Simulation summary

- gaseous AlH2Ph, name: dihydrido(phenyl)aluminium: binary-encounter-Bethe (BEB) theory on G0W0 levels//ωB97X-D3(BJ) (remark: not checked against measurements) total EI cross section (10 eV) 0.225 Å², total EI cross section (12 eV) 1.22 Å², total EI cross section (15 eV) 3.52 Å², total EI cross section (20 eV) 7.74 Å², total EI cross section (30 eV) 13.4 Å², total EI cross section (50 eV) 17.6 Å²
- Ti–O bond cleavage in Ti(OH)3-OTi(OH)3 (a cluster model of TiO2) by HF2⁻ in aqueous solution, 3 further explicit waters, etchant at 1 mol/L, a path on which the metal first binds the new group: PBE0-D3(BJ)/SMD//B3LYP-D4 (remark: this method missed its lab check; the change with temperature is unreliable; the metal has fewer neighbors than in many solids, so may react far more easily than its film; the metal may hold too few waters; ωB97M-V's barriers on metals are below measured ones; forms with a further bridge, which can be much lower, were left out) log10 of the per-bond transition state theory rate in s⁻¹ at 80 °C in 1 M etchant 5.6